DFT results

At the DD-RSH-CAM level, ordered Cd$_{0.8}$Mg$_{0.2}$S in I$\bar{4}$m2 shows a computed smallest valence-to-conduction band gap at the same k-point of 3.033 eV.
At the vdW-DF-cx level, ScInGa$_2$N$_4$ in I$\bar{4}$ (on the lattice of YInGa2N4) shows a computed smallest valence-to-conduction band gap at the same k-point of 1.734 eV.
At the DD-r2SCANH level, magnesium metasilicate perovskite shows a computed smallest valence-to-conduction band gap at the same k-point of 10.04 eV. In experiments on MgSiO3 (enstatite, Pbca), the band gap is 8.8 eV (300 K, normal-incidence specular reflectance).
According to HSE06+D3, Br$_3$F in Cmc2$_1$ (at 4 GPa) has a computed smallest valence-to-conduction band gap at the same k-point of 2.889 eV.
At the HSE06 hybrid DFT level, ordered Ga$_{0.8}$Al$_{0.2}$N in I$\bar{4}$m2 (at 8 GPa) shows a computed smallest valence-to-conduction band gap at the same k-point of 3.698 eV. Experiment gives Ga0.8Al0.2N (alloy, P63mc) an optical gap of 3.88 eV (film, 298 K, n-type, on sapphire, transmission cut-off near 320 nm, optical transmission).
According to HSE06 hybrid DFT, Ba$_2$TcH$_7$ in Cm (+2.25% shear strain between [001] and [010]) has a computed smallest valence-to-conduction band gap at the same k-point of 2.849 eV, an E(ε) − E(0) of 0.212 meV atom⁻¹ and a shear stress component of 0.212 GPa.
According to HSE06 hybrid DFT, Rb$_2$SeCl$_4$IBr in I4mm has a computed smallest valence-to-conduction band gap at the same k-point of 2.817 eV.
According to DD-r2SCANH+SOC, YGa$_3$N$_4$ in I$\bar{4}$2m has a computed smallest valence-to-conduction band gap at the same k-point of 3.521 eV.